- isolated slab with 3 metal-atom layers built from bulk ferroelectric Pca21 ZrO2 in the (111) orientation, polar axis c, with 4 H2O taken up on each face per 46 Å² cell: r2SCAN+rVV10 (remark: not checked against measurements; some molecules are loosely bound and turn easily; sensitive to the arrangement of H) vacuum level at the polarization's positive face minus that at its negative face -0.50 eV, change in ionisation energy from the bare film (from the bulk band edge, mean of both faces) -1.47 eV
- isolated slab with 8 metal-atom layers built from bulk ferroelectric Pca21 Hf0.5Zr0.5O2 in the (011) orientation, polar axis c, Hf and Zr in alternate planes, with 1 NH3 taken up on each face per 37 Å² cell: r2SCAN+rVV10 (remark: not checked against measurements; it may have no barrier to the lower form; sensitive to the arrangement of H; only metastable) vacuum level at the polarization's positive face minus that at its negative face -2.07 eV
- isolated slab with 3 metal-atom layers built from bulk ferroelectric Pca21 HfO2 in the (111) orientation, polar axis c, with 4 H2O taken up on each face per 45 Å² cell: r2SCAN+rVV10 (remark: not checked against measurements; some molecules are loosely bound and turn easily; sensitive to the arrangement of H) vacuum level at the polarization's positive face minus that at its negative face -2.46 eV, change in ionisation energy from the bare film (from the bulk band edge, mean of both faces) -0.67 eV
- freestanding ZnO thin film with (0001) orientation and 2 cation layers derived from the wurtzite structure (P63mc), 2×2 cell, with 2 × (OH⁻ added on the positive face and H⁺ added on the negative face) per 36 Å² cell: r2SCAN on r2SCAN+rVV10 geometries (remark: not checked against measurements; sensitive to the arrangement of H) vacuum level at the polarization's positive face minus that at its negative face -0.99 eV
- freestanding GaN thin film with (0001) orientation and 6 cation layers derived from the wurtzite structure (P63mc), 2×2 cell, with 3 × (Cl⁻ added on the positive face and H⁺ added on the negative face) per 35 Å² cell: r2SCAN on r2SCAN+rVV10 geometries (remark: not checked against measurements; sensitive to the arrangement of H) vacuum level at the polarization's positive face minus that at its negative face 3.74 eV
- freestanding AlN thin film with (0001) orientation and 4 cation layers derived from the wurtzite structure (P63mc), 2×2 cell, with 3 × (OH⁻ added on the positive face and H⁺ added on the negative face) per 33 Å² cell: HSE06 on r2SCAN+rVV10 geometries (remark: not checked against measurements; sensitive to the arrangement of H) vacuum level at the polarization's positive face minus that at its negative face 1.21 eV